## monoclinic hafnium oxide, Hf-site Os (OsHf), charge +2, spin 1, about C1 symmetry, nucleus: O with 1 Os at 2.01 Å and 3 Hf at 2.19 to 2.32 Å, 2.01 Å from the atom with the most spin
DD-PBE0 on HSE06 geometries results
isotropic ¹⁷O hyperfine coupling a: -3.25 MHz
axial ¹⁷O hyperfine coupling b (A∥ = a + 2b): -4.13 MHz
quadrupole coupling eQVzz/h of ¹⁷O: -5.85 MHz
net spin on the atom (in its Voronoi cell): 0.067 electrons

## MgO (space group Fm-3m), Li on Mg's site next to N on O's site, charge -1, spin 1/2, about C4v symmetry, nucleus: O with 6 Mg at 2.07 to 2.13 Å, 3.01 Å from the atom with the most spin, mean of 4 alike
r2SCAN on HSE06 geometries results
remark: in a test radical the isotropic part was over 25% off the all-electron value
isotropic ¹⁷O hyperfine coupling a: 2.08 MHz
axial ¹⁷O hyperfine coupling b (A∥ = a + 2b): -0.11 MHz

## anatase TiO2 (space group I41/amd), vanadium (V, which isn't a vacancy) on Ti's site, charge +2, spin 1/2, about C1 symmetry, nucleus: O with 3 Ti at 1.91 to 2.00 Å, 2.72 Å from the atom with the most spin, mean of 2 alike
r2SCAN on HSE06 geometries results
remark: a lower, rearranged state exists; in a test radical the isotropic part was over 25% off the all-electron value
isotropic ¹⁷O hyperfine coupling a: -10.8 MHz
axial ¹⁷O hyperfine coupling b (A∥ = a + 2b): -7.80 MHz

## antiferrodistortive strontium titanate, Ti-site Ru (RuTi), charge 0, spin 1, about C1 symmetry, nucleus: O with 1 Ti at 1.92 Å, 1 Ru at 1.99 Å and 2 Sr at 2.66 Å, 1.99 Å from the atom with the most spin
r2SCAN on HSE06 geometries results
remark: some of the distortion may be the host's own; in a test radical the isotropic part was over 25% off the all-electron value
isotropic ¹⁷O hyperfine coupling a: -2.22 MHz
axial ¹⁷O hyperfine coupling b (A∥ = a + 2b): -3.41 MHz